r2SCAN+rVV10 run on Ni3Sn4(001) (C2/m) deposited on ZnSe(100) (F-43m) finished: minimum interfacial distance = 2.39 angstrom, interfacial dipole = -0.165 eV
r2SCAN+rVV10 run on TaN(100) (Fm-3m) deposited on AgInTe2(110) (I-42d), coincidence cell 2 finished: minimum interfacial distance = 2.85 angstrom, interfacial dipole = -1.60 eV
r2SCAN+rVV10 run on Pm-3n W(110) on Pm-3m SrZrO3(110) finished: minimum interfacial distance = 1.89 angstrom, interfacial dipole = 1.40 eV
r2SCAN+rVV10 run on Nb5Si3(110) (I4/mcm) deposited on AlAsO4(10-12) (P3121), coincidence cell 2 finished: minimum interfacial distance = 1.98 angstrom
r2SCAN+rVV10 run on HoRh(100) (Pm-3m) deposited on CaO(100) (Fm-3m) finished: minimum interfacial distance = 2.16 angstrom, interfacial dipole = 2.05 eV
r2SCAN+rVV10 run on R-3m Y2C(0001) on P4/nmm BiOF(001), fit 2 finished: minimum interfacial distance = 2.30 angstrom, interfacial dipole = -0.299 eV
r2SCAN+rVV10 run on Fm-3m ScS(100) on P63mc BeO(10-10) finished: minimum interfacial distance = 2.39 angstrom, interfacial dipole = -0.0369 eV
r2SCAN+rVV10 run on IrO2(100) (P42/mnm) deposited on YCrO3(100) (Pnma), coincidence cell 2 finished: minimum interfacial distance = 1.94 angstrom, interfacial dipole = 1.59 eV
r2SCAN+rVV10 run on CoAl(110) (Pm-3m) deposited on AlGaN2(100) (Pmc21) [wurtzite (11-20)] finished: minimum interfacial distance = 2.07 angstrom, interfacial dipole = 0.546 eV
r2SCAN+rVV10 run on AlB2(10-11) (P6/mmm) deposited on Al2O3(100) (C2/m) finished: minimum interfacial distance = 1.94 angstrom, interfacial dipole = 1.10 eV
r2SCAN+rVV10 run on TiH2(101) (I4/mmm) deposited on Ba2PCl(0001) (R-3m) finished: minimum interfacial distance = 2.49 angstrom, interfacial dipole = 0.372 eV
r2SCAN+rVV10 run on Ir(111) (Fm-3m) deposited on La2O3(0001) (P-3m1), coincidence cell 2 finished: minimum interfacial distance = 2.10 angstrom, interfacial dipole = 1.65 eV
r2SCAN+rVV10 run on Al(110) (Fm-3m) deposited on La2O2Se(0001) (P-3m1), coincidence cell 4 finished: minimum interfacial distance = 1.83 angstrom, interfacial dipole = 1.99 eV
r2SCAN+rVV10 run on Ag(110) (Fm-3m) deposited on InGaO3(11-20) (P63/mmc), coincidence cell 2 finished: minimum interfacial distance = 2.30 angstrom, interfacial dipole = -0.155 eV
r2SCAN+rVV10 run on TbZn(111) (Pm-3m) deposited on MoSe2(0001) (P63/mmc) finished: minimum interfacial distance = 2.80 angstrom, interfacial dipole = -1.79 eV
r2SCAN+rVV10 run on NbAs(101) (I41md) deposited on BaS(100) (Fm-3m), coincidence cell 2 finished: minimum interfacial distance = 2.52 angstrom, interfacial dipole = 2.47 eV
r2SCAN+rVV10 run on Mo2N(101) (I41/amd) deposited on BP(110) (F-43m) finished: minimum interfacial distance = 2.28 angstrom, interfacial dipole = -1.53 eV
r2SCAN+rVV10 run on LaRu2(111) (Fd-3m) deposited on MoTe2(0001) (P63/mmc) finished: minimum interfacial distance = 2.76 angstrom, interfacial dipole = -1.41 eV
r2SCAN+rVV10 run on Au(100) (Fm-3m) deposited on Mg2SiO4(100) (Pnma) finished: minimum interfacial distance = 2.54 angstrom, interfacial dipole = 1.08 eV
r2SCAN+rVV10 run on TaMoN(001) (P4/nmm) deposited on AlF3(01-12) (R-3c) finished: minimum interfacial distance = 2.11 angstrom, interfacial dipole = -3.75 eV
r2SCAN+rVV10 run on TiAl(110) (P4/mmm) deposited on ZrMo2O8(001) (C2/c) finished: minimum interfacial distance = 1.83 angstrom, interfacial dipole = -1.03 eV
r2SCAN+rVV10 run on Ac(111) (Fm-3m) deposited on BaMg2P2(0001) (P-3m1) finished: minimum interfacial distance = 3.18 angstrom, interfacial dipole = 0.423 eV
r2SCAN+rVV10 run on Ti5Si3(10-10) (P63/mcm) deposited on Ba2OTe(001) (P4/nmm) finished: minimum interfacial distance = 2.85 angstrom, interfacial dipole = 1.72 eV
r2SCAN+rVV10 run on NbIr(110) (P4/mmm) deposited on InP(110) (F-43m) finished: minimum interfacial distance = 2.47 angstrom, interfacial dipole = 0.108 eV